DFT results

[r²SCAN] Mn2NbB4 (Immm): modulus of rigidity (G) = 212 GPa, tensile modulus = 497 GPa, negative ratio of transverse to axial strain = 0.17, theoretical density = 6.58 g cm⁻³, B = 253 GPa, universal anisotropy factor A_U = 0.08